Simulation summary

[r²SCAN+rVV10] Si(100)-(2×1), with one NH2 and one H on each dimer, and every NH2 on the same side of the row, F atom (in F4S, which has no bond to the surface; bonded to S; accepting an H bond from N; one of 2 alike) of reacted SF6 (split into F4S (with no bond to the surface) and 2 × F (on Si)), coverage 0.85 per nm² (remark: other products may be lower): bonded F–S distance = 1.70 Å, H···acceptor distance of the hydrogen bond accepted from N = 2.14 Å, z coordinate relative to the highest non-hydrogen atom of the slab without adsorbate = 2.1 Å